Computed values

crystal; case; functional; remark; ΔBE(Ga 2p) relative to the Ga mean in the defect-free film [eV]
low-density a-InGaZnO₄ model with ρ = 5.24 g·cm⁻³; "Ga atom (with a share of the trapped electrons; neighbours O at 1.86, 1.89 and 1.90 Å; nearest metal In at 2.64 Å; 4.2 Å from the defect) at interstitial H (charge -1; as a hydroxyl; nearest metals Zn at 2.5 Å, Ga at 2.5 Å, In at 2.6 Å, In at 2.7 Å and Zn at 3.0 Å)"; LAK ΔSCF on r2SCAN geometries; "not checked against measurements; a learned potential made the glass; metals trap two of the electrons, and in HSE06 such forms are almost never as stable as charge +1; includes a lasting rearrangement of the glass; without the cell's charged background, about 0.2 eV higher per unit of positive charge"; -0.30